Computed values

compound	space group	case	functional	remark	result
enargite-type copper selenophosphate	-	Cd_Cu center (site 1 of 2), 1 in 12	HSE06 hybrid DFT	-	calculated E_LUMO − E_HOMO 0.000 eV
ordered Ge0.75Si0.25	R3m	In_Ge center (site 1 of 6), 1 in 24	HSE06 hybrid DFT	-	calculated E_LUMO − E_HOMO 0.000 eV
lead cadmium zinc selenide (PbCdZn6Se8)	P-42m	-	rev-vdW-DF2	-	calculated E_LUMO − E_HOMO 0.118 eV
chalcopyrite silver indium ditelluride	-	Pb_In center, 1 in 8	r²SCAN+rVV10	-	calculated E_LUMO − E_HOMO 0.000 eV
Cd5Hg3Se6Te2	P1	-	DFT-LDA	-	calculated E_LUMO − E_HOMO 0.000 eV
In5GaSb6	P1	Pb substituting for In (site 2 of 3), 1 in 15	MS0	-	calculated E_LUMO − E_HOMO 0.000 eV
strontium calcium silicide (SrCaSi)	P31m	Sr_Ca× center, 27-atom cell	GAM	-	calculated E_LUMO − E_HOMO 0.000 eV
nickel rhodium fluoride (NiRhF6)	R-3	O_F center, 16.7% O	optB88-vdW	-	calculated E_LUMO − E_HOMO 0.187 eV
Ti3GeO8	P-4m2	V_Ge× center, 48-atom cell	HSE06 hybrid DFT	-	calculated E_LUMO − E_HOMO 1.465 eV; net μ_spin per cell 4 Bohr magnetons; maximum atom-resolved spin moment 0.817 Bohr magnetons
Ni2V2O7 (nickel(II) pyrovanadate)	C2/m	Cl_O center (2-fold site), 1 in 21	DFT (PBEsol)	doubtful: two programs disagree under PBEsol	calculated E_LUMO − E_HOMO 0.000 eV
ordered Si0.5Ge0.1875Sn0.3125	P1	V_Si× center (site 6 of 8), 32-atom cell	mBEEF	-	calculated E_LUMO − E_HOMO 0.000 eV
In5GaAs3Sb3	Cm	-	HSE06 hybrid DFT	-	calculated E_LUMO − E_HOMO 0.115 eV